Calculated properties

Crystal & Symmetry & System & Theory & Remark & Calculated energy gap [eV] & measured \\
\hline
Mg4Ru2CuAg & P4/mmm & 2 + 2 superlattice & HSE12s & - & 0.00 & - \\
BSe (boron monoselenide) & - & two-dimensional structure, two layers, parallel, Se over Se & HSE06+D3 & - & 3.42 & - \\
UCo$_4$Sn intermetallic & F$\bar{4}$3m & - & HISS & - & 0.00 & - \\
LaNi intermetallic & P6$_3$/mmc & - & HSE06 & - & 0.00 & LaNi (Cmcm): band gap 0 eV (a metal, no gap) \\
Cd2SiGeN4 & I-4 & 3 + 3 superlattice & LAK & - & 1.76 & - \\
Ca2Mn2SbAsH2 & P4mm & 1 + 1 superlattice & SCAN+rVV10 & not the ground state & 0.00 & - \\
Mn$_2$Pd$_4$SiGe & Amm2 & 1 + 1 superlattice & r2SCAN & - & 0.00 & - \\
AgGa$_3$AsPSe$_2$ & Pm & 2 + 2 superlattice & ωB97X & - & 5.64 & - \\